Calculated properties

Task: estimate the LAK on r²SCAN geometries result for an O atom (bonded to 2 In and 1 Ga; 2.94 Å from the defect) at an O vacancy (charge 0; the missing O was bonded to 1 In and 2 Ga; nearest metals Ga at 1.7 Å, In at 2.0 Å, Ga at 2.1 Å, Ga at 3.0 Å and Zn at 3.3 Å) in amorphous InGaZnO4 (cooled at 270 K/ps) (remark: such values missed their lab check; a learned potential made the glass).
Answer: oxygen-17 quadrupolar coupling C_Q 3.72 MHz

Task: estimate the PBEsol result for wurtzite AlN containing 33.3 at.% lutetium relative to total cations ((0001) film, in-plane biaxial strain 0%, a single quasi-random Al32Lu16N48 configuration) (remark: not checked against measurements).
Answer: longitudinal bulk acoustic wave velocity along the c axis, open circuit 6.40 km/s

Q: What does HSE06 + Boltzmann transport with a constant mean free path give for CaGe2 (P63mc) (r2SCAN structure) (remark: the same calculation in r2SCAN missed its lab check; the mean Hall coefficient's sign depends on the scattering that is assumed)?
A: The ordinary RH at 295 K (H ∥ a, low-field limit, negative if electron-like) is -76.2 ×10⁻¹⁰ m³/C, the low-field ordinary Hall coefficient RH at 295 K for B ∥ c is -72.6 ×10⁻¹⁰ m³/C and the ordinary RH at 295 K (low-field limit, directional average, negative if electron-like) is -75.0 ×10⁻¹⁰ m³/C.

Task: estimate the r²SCAN+rVV10 result for an N atom (in N2; bonded to N, and to Ir of the surface) of reacted N2O (split into N2 (on Ir) and O (on Ir)) on bare Ir(111) (coverage 0.98 per nm²) (remark: other products may be lower).
Answer: N–N bond length 1.11 angstrom, N(adsorbate)-Ir(surface) bond distance 1.93 angstrom and vertical distance above the highest heavy atom of the adsorbate-free surface 2.1 angstrom

Task: estimate the ωB97M-V//ωB97X-D3(BJ) result for the gas-phase dissociation Ru(CO)4(thf) → Ru(CO)4 + THF (thf: tetrahydrofuran) (remark: not checked against measurements).
Answer: bond dissociation energy at 0 K 0.66 eV

Task: estimate the HSE06 result for Rb2Hg7 (P-3m1) (r2SCAN structure).
Answer: ballistic conductance per unit area across the (0001) plane 0.269 ×10¹⁵ S/m², ballistic conductance per unit area across the (10-10) plane 0.278 ×10¹⁵ S/m², ballistic conductance per unit area across the (11-20) plane 0.283 ×10¹⁵ S/m² and ballistic conductance per unit area across the (10-11) plane 0.288 ×10¹⁵ S/m²

Task: estimate the r²SCAN+rVV10 result for the reaction ZrCp(NMe2)3 → C11H22N3Zr* + H* (by C-H scission; ZrCp(NMe2)3 = (cyclopentadienyl)tris(dimethylamido)zirconium) at a full inhibitor layer of aniline (bound by aniline → C6H6N* + ½ H2; 2.0 per nm²) on clean W(110) (simulation cell cross-section 1.48 nm²) (remark: not checked against measurements).
Answer: ETS − E(separated reactants) -0.54 eV, change in transition-state energy on inhibition, inhibited minus uninhibited, most favourable site on each surface 2.98 eV and ΔE_rxn (separated reactants → adsorbed products) -1.28 eV

Task: estimate the r²SCAN+rVV10 result for the band of the bend of OH bonded to two Al (the 3rd highest in wavenumber of 3 such; 2 modes per cell) at the reacting site before the step O-H* + O-HfCl3* → (O)2HfCl2* + HCl (earlier: HfCl4 binds at O-H and loses Cl as HCl) on hydroxyl-terminated α-Al2O3(0001) (15.3 μ-OH/nm²) (supercell cross-section 1.4 nm²) (remark: such values missed their lab check in r2SCAN+rVV10; less sure, as it couples to atoms that were held).
Answer: mean harmonic wavenumber weighted by IR intensity 789 1/cm

Q: What does harmonic transition-state theory on RPBE//rev-vdW-DF2 give for the reaction between adsorbed CH and one oxygen adatom giving adsorbed OH and a carbon adatom on the (10-11) face of ruthenium?
A: The log10(kf/s⁻¹) at 200 °C, per site at unit coverages is -5.6, the log10(kf/s⁻¹) at 300 °C, per site at unit coverages is -2.3, the log10(kf/s⁻¹) at 400 °C, per site at unit coverages is 0.1 and the lg(k_rev/s⁻¹) at 300 °C, site-normalised, unit coverages is 2.5.

Task: estimate the HSE06 ΔSCF on r²SCAN+rVV10 geometries result for a C atom (bonded to 3 H and Si; one of 3 alike) of intact adsorbed SiMe3(OMe) on dehydrated a-SiO2 (strained, exposed Si sites, 1.4 free OH nm⁻²) (surface coverage 0.69 nm⁻²) (remark: its lab check passed, but had no case like this; one small patch, and a learned potential made the glass; the surface is metastable, as it has a lower form).
Answer: C 1s core ionization energy (relative to the vacuum level of the surface with no adsorbate, calibrated using one experimental peak) 290.70 eV

Q: What does ωB97M-V/SMD//B3LYP-D4 give for the aqueous oxidation of the Ge-Si bond of Ge(GeH3)2(OH)-SiH3 (a cluster model of SiGe) by peracetic acid (3 further explicit waters, etchant at 1 mol/L, multistep oxidation) (remark: this method missed its lab check)?
A: The G(reactant complex) − G(separated reactants) at 25 °C is 15.0 kJ/mol, the Gibbs free energy of the intermediate (bond intact) relative to the separated reactants at 25 °C is 53.9 kJ/mol, the Gibbs energy of the second transition state relative to the separated reactants (Ge-O forms, Ge-Si breaks and O-O breaks, 25 °C) is 68.6 kJ/mol and the free energy of the product complex with respect to the isolated reactants at 25 °C is -432.1 kJ/mol.

Task: estimate the LDA result for tetragonal (P42/nmc) Hf0.5Zr0.5O2 with Zn on 9.38% of the cation sites and compensating vacancies on 4.69% of the O sites (stress-free, one quasi-random Zr15Hf14Zn3O61 cell) (remark: the same calculation in r2SCAN+rVV10 missed its lab check; the tetragonal cell is distorted, and is tetragonal only on average).
Answer: energy above the polar orthorhombic phase (Pca2_1) -45.4 meV per formula unit